First-principles data

compound & symmetry & system & theory & result \\
\hline
YVO$_{3}$ & Pnma & Ba$_{\mathrm{Y}}$, 12.5% Ba & PBEsol & density of states within about 0.4 eV of the Fermi level 0.470 states/eV per atom; spin polarisation near the Fermi level 95.34 %; net spin moment of the cell 15 μB; largest spin moment on one atom 1.453 μB \\
BaAg$_{2}$Sn$_{2}$ & I4/mmm & La$_{\mathrm{Ba}}$, 1 in 5 & r2SCAN & density of states within about 0.4 eV of the Fermi level 0.359 states/eV per atom \\
YPd6Cu6 & C2/m & - & PBEsol & density of states within about 0.4 eV of the Fermi level 0.339 states/eV per atom \\
Sc$_{3}$Rh$_{2}$Ag & P4/mmm & neutral V$_{\mathrm{Rh}}$, 24-atom cell & PBEsol & density of states within about 0.4 eV of the Fermi level 0.725 states/eV per atom \\
MoCo$_{4}$Pt & F$\bar{4}$3m & neutral Mo$_{\mathrm{Pt}}$, 24-atom cell & r2SCAN-L & density of states within about 0.4 eV of the Fermi level 1.218 states/eV per atom; spin polarisation near the Fermi level -42.63 %; net spin moment of the cell 24.96 μB; largest spin moment on one atom 1.612 μB \\
Ta2GaC MAX phase & P63/mmc & Bi substituting for Ta, 1 in 16 & r2SCAN+SOC & density of states within about 0.4 eV of the Fermi level 0.344 states/eV per atom \\
ScPtAg & P4/nmm & neutral Sc$_{\mathrm{Ag}}$, 24-atom cell & r2SCAN+SOC & density of states within about 0.4 eV of the Fermi level 0.530 states/eV per atom \\
L10 NbIr & - & - & r2SCAN & density of states within about 0.4 eV of the Fermi level 0.788 states/eV per atom \\
Ca$_{3}$Pd$_{2}$Ga$_{3}$Ge & P31m & neutral V$_{\mathrm{Ga}}$, 27-atom cell & rev-vdW-DF2 & density of states within about 0.4 eV of the Fermi level 0.417 states/eV per atom \\
Mg$_{4}$RhNi & P4/mmm & neutral Mg$_{\mathrm{Rh}}$, 24-atom cell & PBEsol & density of states within about 0.4 eV of the Fermi level 0.432 states/eV per atom \\
MoNi$_{14}$Ga & P4/mmm & Pt$_{\mathrm{Ni}}$ (site 1 of 5), 1 in 28 & PBEsol & density of states within about 0.4 eV of the Fermi level 1.425 states/eV per atom; spin polarisation near the Fermi level -26.39 %; net spin moment of the cell 7.306 μB; largest spin moment on one atom 0.618 μB \\
HfNbN$_{2}$ & P$\bar{6}$m2 & P$_{\mathrm{N}}$ (next to 3 Hf and 3 Nb), 1 in 24 & SOGGA & density of states within about 0.4 eV of the Fermi level 0.298 states/eV per atom \\
SrCu4As2 & P42/mnm & neutral Cu vacancy, 28-atom cell & HSE12s & density of states within about 0.4 eV of the Fermi level 0.155 states/eV per atom \\
MoAl$_{5}$ & P6$_{3}$22 & Cu$_{\mathrm{Mo}}$, 1 in 8 & LDA & density of states within about 0.4 eV of the Fermi level 0.244 states/eV per atom \\
A15 V3Pt & Pm-3n & Co substituting for Pt, 1 in 8 & HSE12s & density of states within about 0.4 eV of the Fermi level 0.736 states/eV per atom \\
PtPd4Bi & C2/m & Sn substituting for Bi, 1 in 6 & PBEsol & density of states within about 0.4 eV of the Fermi level 0.796 states/eV per atom \\
Au$_{8}$CuSn$_{2}$ & Immm & neutral C$_{\mathrm{i}}$, 33-atom cell & HSE06 & density of states within about 0.4 eV of the Fermi level 0.246 states/eV per atom \\
Hf$_{2}$GeSb & P6$_{3}$/mmc & neutral Sb$_{\mathrm{Ge}}$, 32-atom cell & r2SCAN & density of states within about 0.4 eV of the Fermi level 0.423 states/eV per atom \\
Bi$_{2}$In$_{3}$SbTe$_{9}$ & Cm & - & rVV10 & density of states within about 0.4 eV of the Fermi level 0.356 states/eV per atom; shear modulus (Hill average) 12.35 GPa; Young's modulus (Hill average) 32.94 GPa; Poisson's ratio (Hill average) 0.334 \\
PbO$_{2}$ & Pnma & Au$_{\mathrm{Pb}}$, 1 in 8 & HSE06 & density of states within about 0.4 eV of the Fermi level 0.088 states/eV per atom \\
Al2PAs & R-3m & neutral As-on-P antisite, 32-atom cell & rMS-RPBEl & density of states within about 0.4 eV of the Fermi level 0.301 states/eV per atom \\
La$_{2}$Rh$_{4}$Ga$_{3}$Al & P$\bar{4}$m2 & neutral Al$_{\mathrm{Rh}}$ (site 1 of 3), 30-atom cell & HISS & density of states within about 0.4 eV of the Fermi level 0.458 states/eV per atom \\
PtPdNi$_{2}$Ge$_{4}$ & Pm & Ga$_{\mathrm{Pt}}$, 1 in 4 & HSE12s & density of states within about 0.4 eV of the Fermi level 0.253 states/eV per atom \\
Fe$_{13}$Ge$_{3}$ & Pm$\bar{3}$m & - & OFR2 & density of states within about 0.4 eV of the Fermi level 0.822 states/eV per atom; spin polarisation near the Fermi level -33.26 %; largest spin moment on one atom 2.608 μB \\
MgIrZn$_{2}$ & I4/mmm & - & PBEsol & density of states within about 0.4 eV of the Fermi level 0.351 states/eV per atom \\
Sr2CaPd4Sb3 & P-4m2 & neutral Sb vacancy (5-fold site), 30-atom cell & r2SCAN+SOC & density of states within about 0.4 eV of the Fermi level 0.438 states/eV per atom \\
Zr$_{2}$Ir$_{2}$NiCuAl$_{2}$ & P$\bar{4}$m2 & Hf$_{\mathrm{Zr}}$, 25% Hf & r2SCAN & density of states within about 0.4 eV of the Fermi level 0.597 states/eV per atom \\
B2 VRu & Pm$\bar{3}$m & Lu$_{\mathrm{V}}$, 25% Lu & r2SCAN & density of states within about 0.4 eV of the Fermi level 0.851 states/eV per atom \\
Sr2AuGa4Ge3 & P-4m2 & neutral Sr interstitial, 40-atom cell & r2SCAN & density of states within about 0.4 eV of the Fermi level 0.291 states/eV per atom \\
In$_{2}$AlSb$_{3}$ & Cmc2$_{1}$ & Mg$_{\mathrm{Al}}$, 1 in 4 & r2SCAN & density of states within about 0.4 eV of the Fermi level 0.286 states/eV per atom \\
CaPd$_{2}$Sb & Pnma & - & r2SCAN+SOC & density of states within about 0.4 eV of the Fermi level 0.303 states/eV per atom \\
Hf$_{3}$B$_{2}$Bi & P6$_{3}$/mmc & neutral Hf$_{\mathrm{i}}$, 36-atom cell & PBEsol & density of states within about 0.4 eV of the Fermi level 0.474 states/eV per atom \\